crystal & space group & functional & elastic constant (C44) [GPa] & elastic constant (C55) [GPa] & elastic constant (C66) [GPa] & elastic constant (C15) [GPa] & elastic constant (C25) [GPa] & elastic constant (C35) [GPa] \\
\hline
monoclinic La$_{6}$Bi$_{2}$As$_{3}$Te & C2/m & r2SCAN+rVV10 & 64.3 & 31.2 & 27.2 & 17.0 & -9.7 & -8.2 \\